First-principles data

Within PBEsol, triclinic AlIn2Ga2Sb5 (No. 1) is found to have a ΔH_mix relative to In3Ga2Sb5 (C2) and Al3Ga2Sb5 (C2) of 0.922 meV per atom.